| Formula | Space group | System | Method | Result |
|---|---|---|---|---|
| BaSrNiSbO6 | #216 | - | DFT (r2SCAN) | computed band gap 0.00 eV |
| Fe<sub>4</sub>ReV<sub>5</sub> | #123 | - | DFT (PBEsol) | energy of formation -0.18 eV per atom |
| Sb<sub>8</sub>Te<sub>3</sub> | #166 | - | rev-vdW-DF2 | volume 31.9 Å³ per atom |
| Mg<sub>3</sub>S<sub>5</sub>SeZn<sub>3</sub> | #1 | -1.2% uniaxial strain along [100] | hybrid DFT (HSE06) | longest distance from Mg to its first shell of neighbours 2.549 Å; mean transverse strain 0.389 % |